| Compound | Symmetry | System | Theory | Remark | Result |
|---|---|---|---|---|---|
| amorphous indium gallium zinc oxide with an atomic ratio of In:Ga:Zn = 1:2:1 | - | O atom (bonded to 2 Ga; 3.51 Å from the defect) at an O vacancy holding two H (charge 0; as two H on metals; the missing O was bonded to 2 In, 1 Ga and 1 Zn; nearest metals Zn at 2.1 Å, In at 2.2 Å, Ga at 2.3 Å, In at 2.4 Å and In at 3.3 Å) | DFT-r2SCAN | such values missed their lab check; a learned potential made the glass | ¹⁷O quadrupole coupling constant (C_Q) -4.81 MHz; asymmetry parameter η of the electric field gradient tensor 0.85 |
| interphase-boundary diffusion of Al along coincidence-matched Ru(0001)/N-terminated TiN(111) | - | 16:13 heterointerface supercell, azimuthal angle 13.9°, misfit strain of 0.3% and 0.3% accommodated in TiN | DFT-r2SCAN | this method missed its lab check; an idealized interface | energy of the segregated solute minus that at its most stable site in bulk Ru -0.86 eV |
| zircon-type HfSiO4 | - | silicon-nitrogen pair (Si_Hf–N_O), charge -2, spin 1/2, about C1 symmetry, nucleus: O with 1 Si at 1.59 Å and 1 Hf at 2.07 Å, 2.81 Å from the atom with the most spin | PBEsol on HSE06 geometries | - | a_iso(¹⁷O) -50.3 MHz; axial component of the ¹⁷O hyperfine tensor, (A∥ − A_iso)/2 -4.06 MHz; C_Q(¹⁷O) -2.50 MHz; site spin magnetisation (Voronoi-cell integration) 0.049 electrons |
| oxidation of the Si–Ge bond in the SiGe cluster model Si(OH)3-Ge(GeH3)3 by H2O2 in aqueous solution | - | 1 M etchant, +3 explicit H2O, multi-step oxidation | ωB97M-V/SMD//B3LYP-D4 | this method missed its lab check; in ωB97M-V/SMD it lies below a neighboring minimum, so is no barrier from that side | activation free energy ΔG‡ from the isolated reactants to TS1 at 25 °C (H transfer with formation of the Si-O bond) 66.1 kJ/mol |
| amorphous ternary oxide containing indium and zinc in a mole ratio of 1 to 2 | - | O atom (of a hydroxyl; neighbours Zn at 1.93 Å (which has 4 O), Zn at 2.00 Å (5 O); H at 0.962 Å; 0.96 Å from the defect) at interstitial H (charge -1; as a hydroxyl; nearest metals Zn at 2.4 Å, Zn at 2.5 Å, In at 2.9 Å, Zn at 3.0 Å and In at 3.1 Å) | HSE06 ΔSCF on r2SCAN geometries | a learned potential made the glass; it may ionize in a larger cell; metals trap two of the electrons, and in HSE06 such forms are almost never as stable as charge +1; includes a lasting rearrangement of the glass; without the cell's charged background, about 0.2 eV higher per unit of positive charge | O 1s XPS binding energy shift vs. the mean over O atoms in the defect-free film 1.37 eV |
| the gas-phase abstraction Ru(cymene)(chd) + CH3 → Ru(cyclo[C(CH(CH2)(CH3))CHCHC(CH3)CHCH])(chd) + CH4 | - | chd: 1,3-cyclohexadiene, cymene: p-cymene | ωB97X-D3(BJ) | - | entropy change from separated reactants to the transition state on the doublet potential energy surface at 298 K and 1 bar -130.9 J/(mol K); vibrational zero-point component of Δ‡H on the doublet PES referenced to the separated reactants -4.0 kJ/mol |
| otherwise clean Si0.75Ge0.25(001)-2×1 | - | band of the Si-H stretch of SiH bonded to Ge and two Si (one mode per cell) at the reacting site before the step H* + H* → H2(g) (at the two atoms of one dimer (Si-H and Si-H)), supercell cross-section 2.4 nm² | rev-vdW-DF2 | not checked against measurements | absolute IR intensity A per cell (E-field perpendicular to the surface) 7.5 km/mol |
| amorphous In-Ga-Zn oxide (In:Ga:Zn = 2:1:3) | - | O atom (bonded to 2 In, 1 Ga and 1 Zn at 1.82 to 2.63 Å), defect-free, quenched sample 3 | HSE06 on r2SCAN geometries | such values missed their lab check; a learned potential made the glass; the sign means little, as η is near 1 | ¹⁷O quadrupole coupling constant (C_Q) -3.38 MHz |
| amorphous ternary oxide containing gallium and zinc in a mole ratio of 1 to 1 | - | O atom (neighbours Ga at 1.80 Å (which has 4 O), Zn at 1.95 Å (4 O), Zn at 1.98 Å (4 O); 3.4 Å from the defect) at an O vacancy (charge 0; the missing O was bonded to 2 Ga and 1 Zn; nearest metals Ga at 1.5 Å, Ga at 1.7 Å, Zn at 2.5 Å, Ga at 3.5 Å and Ga at 3.8 Å), broadening = 1 eV, energy calibrated to expt. ZnO peak | r2SCAN with a full core hole | such values missed their lab check; a learned potential made the glass | O K-edge onset energy (σ = 0.25 Mb) 531.96 eV; O K-edge XAS centroid (528–548 eV) 538.71 eV; O K-edge NEXAFS peak position (1st of 4) 533.4 eV; position of the 2nd of 4 oxygen K-edge absorption peaks 536.6 eV; hν at O K-edge XAS peak 3 of 4 537.9 eV; position of the 4th of 4 absorption peaks at the O K edge 543.5 eV |
| Al2O3 layer on the (0001) surface of GaN | - | N atom (bonded to 3 Ga at 1.84 to 1.85 Å; 2.2 Å from the defect's centre; 6.3 Å into the GaN from the interface at the N face (000-1) of GaN) at a Ga vacancy (charge -2; spin moment 1 μB; 4.2 Å into the GaN from the interface at the N face (000-1) of GaN) in a stack | HSE06 ΔSCF | atoms' shifts narrowly missed their lab check; one small model of the interface; the glass has partly ordered; the mean of any spin-split line | N 1s core-level shift relative to the mean binding energy inside defect-free GaN -2.14 eV |
| amorphous indium gallium zinc oxide with an atomic ratio of In:Ga:Zn = 1:1:4 | - | O atom (bonded to 4 Zn; 3.07 Å from the defect) at an O vacancy with one H 3.8 Å away (charge -1; as H on metal; the missing O was bonded to 1 In, 1 Ga and 2 Zn; the metals nearest to the vacant site are Zn at 1.6 Å, In at 1.6 Å, Zn at 2.1 Å, Zn at 2.4 Å and Ga at 2.9 Å) | HSE06 on r2SCAN geometries | such values missed their lab check; a learned potential made the glass; it may ionize in a larger cell; metals trap two of the electrons, and in HSE06 such forms are almost never as stable as charge +1 | ¹⁷O quadrupole coupling constant (C_Q) -2.52 MHz |
| hydroxylated α-cristobalite SiO2(101) (single silanols, 4.9 OH/nm²) | - | Co atom (in C8H17CoN2; bonded to 2 N, and to 2 O of the surface) of the adsorbed product of the step O-H* + Co(iPr-amd)2 → O-Co(iPr-amd)* + HiPr-amd (iPr-amd = N,N'-diisopropylacetamidinato), areal coverage of 0.61 per square nanometer | HSE06 ΔSCF on r2SCAN+rVV10 geometries | its lab check passed, but had no case like this; its calibration, in a metal, may not carry over; the product may have lower forms; less sure, as electrons probably drifted into a level that the hole pulls down; about the mean of a spin-split line; functionals disagree widely; less sure for a transition metal in a compound | Co 2p3/2 binding energy (referenced to the vacuum level of the adsorbate-free surface, calibrated to one measured line) 786.77 eV |
| zinc-blende InP | F-43m | Be on In's site next to Mg on In's site, in its lowest form at each charge | DD-r2SCAN | the pair may not be bound | trap level E_t − E_v (0/2−) 0.24 eV; d(E_T − E_V)/dp, 0/-2 level -48 meV/GPa; rate of change with pressure of E_C − E_T for the (0/-2) level 136 meV/GPa |
| polar orthorhombic (Pca21) Hf0.5Zr0.5O2 with Ti on 12.5% of the cation sites | - | (111) film at -2% biaxial strain, one quasi-random Hf14Zr14Ti4O64 cell | r2SCAN+rVV10 | - | cell volume per cation 32.11 Å^3; average polar distortion amplitude per anion, measured from the fluorite positions 0.300 angstrom; mean biaxial stress (tension positive) -8.2 GPa |
| surface-bound Al(CH3CH(CH2)CH3)F2 on NiAl (100), Al-terminated | - | - | RPBE//rev-vdW-DF2 | the same calculation in rev-vdW-DF2 missed its lab check | binding energy to the surface (negative if bound) -1.75 eV; formation energy referenced to solid Al and gas-phase CH4, HF and H2 -1.14 eV |
| amorphous InGaZnO4 of low density (5.24 g/cm³) | - | In atom (bonded to 5 O; to 4 O without the defect; 3.94 Å from the defect) at an O vacancy with one H 3.7 Å away (charge -1; as H on metal; the missing O was bonded to 1 In and 2 Zn; the metals nearest to the vacant site are In at 1.7 Å, Zn at 1.8 Å, Zn at 1.9 Å, Zn at 2.5 Å and Zn at 3.2 Å) | DFT-r2SCAN | not checked against measurements; a learned potential made the glass; metals trap two of the electrons, and in HSE06 such forms are almost never as stable as charge +1; without the cell's charged background, about 0.2 eV higher per unit of positive charge; with the core hole its sign may differ | In 1s binding energy shift in the initial-state approximation, relative to the In mean in the pristine film -0.04 eV; change in the atom's initial-state In 1s binding energy on introducing the defect -0.22 eV |